Calculated properties

1. gas-phase reaction MgCp(nPr) → MgCp + nPr: r²SCAN-D4//PBE0-D3(BJ) (remark: not checked against measurements) bond dissociation enthalpy at 298 K 218.0 kJ/mol